Simulation summary

compound, symmetry, functional, remark, heat of formation [eV/atom]
Cs₄Sb₃Cl₃, Cm, DFT (LDA), doubtful: it includes the strain energy of another functional's geometry, -1.11
AlSc₄Y₂N₇, Imm2, DFT-PBE, -, -1.63
W₃Ta₃N₄, P4mm, DFT-PBEsol, -, -0.81
InLiO, P4/mmm, DFT-PBEsol, -, -1.18